Calculated properties

[DD-PBE0 on HSE06 geometries] o-HfO2 (Pca21, orthorhombic), defect pair of silicon at the hafnium position and magnesium at the hafnium position, charge -3, spin 1/2, about C1 symmetry, nucleus: O with 1 Si at 1.68 Å and 2 Hf at 2.17 to 2.21 Å, 1.68 Å from the atom with the most spin (remark: the electron may be partly the host's own): ¹⁷O hyperfine coupling (Axx + Ayy + Azz)/3 = -69.2 MHz, anisotropic ¹⁷O hyperfine coupling constant b (A∥ = a + 2b) = -10.9 MHz, Voronoi spin population of the atom = 0.068 electrons
[HSE06] monoclinic ZrO2 (P21/c, monoclinic), defect pair of hafnium at the zirconium position and gallium at the zirconium position, charge 0, spin 1/2, about C1 symmetry, nucleus: O with 1 Ga at 2.17 Å and 2 Zr at 2.28 to 2.29 Å, with the most spin (remark: a lower, rearranged state exists): ¹⁷O hyperfine coupling (Axx + Ayy + Azz)/3 = -48.2 MHz, anisotropic ¹⁷O hyperfine coupling constant b (A∥ = a + 2b) = -129 MHz, ¹⁷O nuclear quadrupole coupling e²Qq/h = -14.6 MHz, quadrupolar asymmetry parameter ηQ = 0.26, Voronoi spin population of the atom = 0.892 electrons, site-projected net spin of s character (PAW sphere) = 0.013 electrons
[PBEsol on HSE06 geometries] α-Al2O3 (R-3c, rhombohedral), defect pair of a missing aluminum atom and gallium at the aluminum position, charge -2, spin 1/2, about C1 symmetry, nucleus: O with 3 Al at 1.77 to 1.85 Å, 2.71 Å from the atom with the most spin: ¹⁷O hyperfine coupling (Axx + Ayy + Azz)/3 = -3.08 MHz, anisotropic ¹⁷O hyperfine coupling constant b (A∥ = a + 2b) = -5.99 MHz, ¹⁷O nuclear quadrupole coupling e²Qq/h = 3.65 MHz, Voronoi spin population of the atom = 0.036 electrons